According to an optimally tuned hybrid with spin-orbit coupling, Sr2(O2)F2 (C2/m, no. 12) has a calculated energy band gap of 7.4 eV.